DFT results

boundary diffusion of Cl along the Σ5 (001) TGB in face-centered cubic Cu by r2SCAN meta-GGA (remark: this method missed its lab check) → energy change on segregation from the lowest-energy site in bulk Cu (negative if energetically favourable) -0.94 eV